First-principles data

ZrTiTe4, sheet | GGA-PBE | density of states N(E) averaged over approximately EF ± 0.4 eV 0.424 states/eV per atom
GeSi7 in R3, Sb substituting for Ge, 1 in 4 | GGA-PBEsol (remark: doubtful) | density of states N(E) averaged over approximately EF ± 0.4 eV 0.193 states/eV per atom
tetragonal Ti3C2F in P-4m2 | r²SCAN | density of states N(E) averaged over approximately EF ± 0.4 eV 0.658 states/eV per atom | Hill-averaged shear modulus GH 70.31 GPa | VRH Young's modulus 184.9 GPa | elastic constant C11 382.6 GPa | elastic constant C12 76.94 GPa | elastic constant C13 71.83 GPa
Hf3CN2 in P2/m, S substituting for N (site 2 of 3), 1 in 8 | GGA-PBEsol | density of states N(E) averaged over approximately EF ± 0.4 eV 0.267 states/eV per atom
BaPt5 in P6/mmm, Zn substituting for Pt (6-fold site), 10% Zn | LAK (remark: doubtful: the average over energy may be far from the value at the Fermi level itself, and can even change the other way) | density of states N(E) averaged over approximately EF ± 0.4 eV 0.605 states/eV per atom
tetragonal Mn2Co3Ni3 in P-4m2 | GGA-PBEsol | density of states N(E) averaged over approximately EF ± 0.4 eV 1.415 states/eV per atom | spin polarisation near the Fermi level 8.68 % | maximum site-projected spin moment 2.798 Bohr magnetons
orthorhombic NbMoS4 in Pmma, neutral Nb vacancy defect (Vac_{Nb}), 24-atom supercell | PBE+D3(BJ) | density of states N(E) averaged over approximately EF ± 0.4 eV 0.568 states/eV per atom
GeCSi10 in Cm | GGA-PBEsol | density of states N(E) averaged over approximately EF ± 0.4 eV 0.091 states/eV per atom
tetragonal Sc2CN in P4/mmm | GGA-PBE | density of states N(E) averaged over approximately EF ± 0.4 eV 0.432 states/eV per atom
tetragonal Ni3S4 in I4_1/amd, Cu substituting for Ni (Cu_{Ni}) (4-fold site), site fraction 1/12 | optB88-vdW | density of states N(E) averaged over approximately EF ± 0.4 eV 0.626 states/eV per atom
rhombohedral NaMoO3 in R-3c | GGA-PBEsol | density of states N(E) averaged over approximately EF ± 0.4 eV 0.214 states/eV per atom
tetragonal Ti2Mo2CN in I-4m2, neutral N vacancy defect (Vac_{N}), 30-atom supercell | GGA-PBEsol | density of states N(E) averaged over approximately EF ± 0.4 eV 0.710 states/eV per atom
cubic RuSi2 in Fm-3m | AM05 | density of states N(E) averaged over approximately EF ± 0.4 eV 0.620 states/eV per atom
Ru3Cu4Al3 in Pm | DFT-LDA | density of states N(E) averaged over approximately EF ± 0.4 eV 0.587 states/eV per atom
hexagonal Hf5ZrN6 in P-6m2, neutral Hf vacancy defect (Vac_{Hf}) (site 3 of 3), 48-atom supercell | GGA-PBE | density of states N(E) averaged over approximately EF ± 0.4 eV 0.250 states/eV per atom
Nb2InC MAX phase, Cd substituting for In (Cd_{In}), 25% Cd doping | optB88-vdW | density of states N(E) averaged over approximately EF ± 0.4 eV 0.429 states/eV per atom
Li2PtSb in F-43m | optB88-vdW | density of states N(E) averaged over approximately EF ± 0.4 eV 0.299 states/eV per atom
cubic Al3InSb4 in Pm-3m | r2SCAN+D4 (remark: doubtful) | density of states N(E) averaged over approximately EF ± 0.4 eV 0.478 states/eV per atom
hexagonal Ti6BSi2 in P-62m | GGA-PBEsol | density of states N(E) averaged over approximately EF ± 0.4 eV 0.702 states/eV per atom
hexagonal Ni7Sn4 in P-6m2 | AM05 | density of states N(E) averaged over approximately EF ± 0.4 eV 0.594 states/eV per atom
orthorhombic WPtPd in Imm2, neutral Pd-on-W antisite (Pd_{W}), biaxially strained by -1.2% in the (001) plane (ordered-cell indices), supercell of 27 atoms | BLYP | density of states N(E) averaged over approximately EF ± 0.4 eV 0.628 states/eV per atom
IrCuAl2 in Pmmm, neutral Cu vacancy, under -3% of biaxial strain in the (100) plane, 32-atom cell | GGA-PBE | density of states N(E) averaged over approximately EF ± 0.4 eV 0.339 states/eV per atom
VMoSTe3 in P3m1, I substituting for Te (site 2 of 3), 1 in 12 | r²SCAN | density of states N(E) averaged over approximately EF ± 0.4 eV 0.273 states/eV per atom | spin polarisation near the Fermi level 34.02 % | total magnetic moment per cell 4.844 Bohr magnetons | maximum site-projected spin moment 1.475 Bohr magnetons
hexagonal Ti3Co3GeSi2 in P-62m, As substituting for Si (As_{Si}), 16.7% As doping | DFT-LDA | density of states N(E) averaged over approximately EF ± 0.4 eV 0.733 states/eV per atom